First-principles data

monoclinic Hf$_3$Ba$_2$O$_8$ (C2/m) by r2SCAN meta-GGA => ΔE(VB1–VB2) 0.01 eV
monoclinic Mo$_2$Ta$_6$Ti (C2/m) by r2SCAN meta-GGA => CIE 1976 lightness 77, CIE a* 3, yellowness (b*) 1, chroma C* 3
rhombohedral Y$_2$GeSe (R$\bar{3}$m) by r2SCAN+rVV10 => Re ε$_r$ at 633 nm wavelength 4.8, imaginary part of the dielectric constant at a wavelength of 633 nm 10
orthorhombic SnTi$_2$CaO$_6$ (Amm2) by r2SCAN with spin–orbit coupling => valence-band spin splitting 0.00 meV, magnitude of the conduction-band spin splitting 0.00 meV
monoclinic Y$_6$Si$_2$TeSe$_3$ (C2/m) by r2SCAN+rVV10 => ε″ (interband, 0.5 eV) 5.9, ε″ (interband, 0.75 eV) 11, ε″ (interband, 1 eV) 5.6, ε″ (interband, 1.25 eV) 6.6, ε″ (interband, 1.5 eV) 8.2, ε″ (interband, 2 eV) 8.2
tetragonal Ir$_5$Sc$_3$Si$_2$ (P4/mbm) by r2SCAN meta-GGA => calculated E$_g$^SOC 0.00 eV
cubic GaTl$_2$NaF$_6$ (Fm$\bar{3}$m) by r2SCAN meta-GGA => mean atoms-in-molecules (AIM) charge on Na 0.91 e, mean atoms-in-molecules (AIM) charge on Tl 0.89 e, mean atoms-in-molecules (AIM) charge on Ga 2.18 e, mean atoms-in-molecules (AIM) charge on F -0.81 e
Ga4Sb3As (P-43m) by r2SCAN+rVV10 => B/G 1.60, longitudinal acoustic velocity 4.43 km s⁻¹, transverse wave speed c$_T$ 2.59 km s⁻¹, Debye velocity 2.87 km s⁻¹, θ$_D$ 285 K, minimal lattice thermal conductivity (k$_{min}$) 0.59 W m⁻¹ K⁻¹
monoclinic K$_3$InAs$_2$O$_8$ (C2/m) by r2SCAN meta-GGA => ΔE(VB1–VB2) 0.18 eV
triclinic C$_{14}$H$_{12}$N$_6$S$_2$ (P$\bar{1}$) by r2SCAN+rVV10 => ⟨V$_{Bader}$⟩(C) 9.7 Å^3, ⟨V$_{Bader}$⟩(H) 6.2 Å^3, ⟨V$_{Bader}$⟩(N) 14.7 Å^3, ⟨V$_{Bader}$⟩(S) 23.6 Å^3
monoclinic AgNH$_3$I (P2$_1$/m) by r2SCAN with spin–orbit coupling => valence-band spin splitting 0.00 meV, valence-band spin-splitting strength α$_v$ 0.00 eV Å, magnitude of the conduction-band spin splitting 0.00 meV, k-linear conduction-band spin-splitting coefficient 0.00 eV Å
kusachiite (CuBi$_2$O$_4$) by r2SCAN meta-GGA => principal component of the electric field gradient at the bismuth site -57.1 ×10²¹ V/m², Bi quadrupolar asymmetry parameter η$_Q$ 0.42, absolute value of eQV_zz/h at the bismuth nucleus 583 MHz, highest Bi NQR frequency 95.7 MHz, principal component of the electric field gradient at the copper site -2.72 ×10²¹ V/m², Cu quadrupolar asymmetry parameter η$_Q$ 0.00
monoclinic PdNi$_3$Ti$_2$HfAs$_4$ (Pm) by r2SCAN meta-GGA => density of states at the Fermi level with spin-orbit coupling 0.17 per eV per atom
monoclinic Np$_3$NiRb$_2$O$_{12}$ (C2/m) by r2SCAN+U => saturation magnetization 0.11 T
monoclinic NiNb$_2$Se$_2$S$_4$ (C2/m) by r2SCAN+rVV10 => elastic shear modulus 24.6 GPa, tensile modulus 62.1 GPa, Poisson coefficient 0.26, mass per unit volume 4.95 g cm⁻³, bulk modulus 33.1 GPa, universal anisotropy 3.8
monoclinic SrRa$_5$S$_6$ (C2/m) by r2SCAN+rVV10 => S 3p orbital occupancy per atom 5.5, occupied S 3p band center relative to the valence band maximum -0.70 eV